formula  symmetry  system  theory  calculated HOMO-LUMO energy gap ΔEHL [eV]
Cu2HgSnTe4  I-42m  S substituting for Te, 1 in 16  r²SCAN  0.000
hafnium triselenide (HfSe3)  P21/m  niobium substitutional on selenium (Nb_Se) (site 1 of 3), 1 in every 24 substituted  HSE06+D3(BJ)  0.000
Sn3Ge5Si4  Cm  aluminum substitutional on germanium (Al_Ge) (site 5 of 5), 1 in every 15 substituted  HSE06  0.000
In7As6Sb  P1  -  HSE06  0.171